Computed values

V-Mn compound V₃Mn (space group Cmmm); r2SCAN meta-GGA (remark: without LO-TO splitting); highest zone-center phonon: 279 cm⁻¹